{"formula": "Hf2 O8 Pb1 Si1", "sg": "No. 35", "xc": "MACE-MPA-0 (machine-learned potential)", "remark": "without LO-TO splitting", "highest Γ-point phonon frequency [cm⁻¹]": 750}
{"formula": "Ag1 Cd2 Fe1", "sg": "No. 123", "case": "+3% (001) biaxial strain, out-of-plane dimension fixed", "xc": "MACE-MPA-0 (machine-learned potential)", "lowest optical phonon frequency at Γ (imaginary shown as negative) [cm⁻¹]": 57.01}
{"formula": "As1 Ga1 In2 P2", "sg": "No. 119", "xc": "DFT (LDA)", "remark": "without LO-TO splitting", "highest Γ-point phonon frequency [cm⁻¹]": 337}
{"formula": "ordered HgS0.8Se0.2", "sg": "No. 160", "xc": "Stillinger-Weber (force field)", "B_0 [GPa]": 65}
{"formula": "Mn2 W1", "sg": "No. 12", "xc": "DFT-HSE06", "remark": "doubtful", "formation energy per atom [eV per atom]": 0.41}
{"formula": "NaBa4AgC2O10", "sg": "I-42m", "case": "at 12 GPa", "xc": "r²SCAN+rVV10", "average volume per atom [Å3/atom]": 13.2}
{"formula": "Au1 Cu1 Ge2 La2", "sg": "No. 156", "xc": "DFT-HSE06", "calculated band-gap energy [eV]": 0.00}
{"formula": "Ru2RhCo", "sg": "P2/m", "xc": "DFT-r2SCAN", "λ": 0.525, "conduction-electron mean free path at 300 K [nm]": 5.216}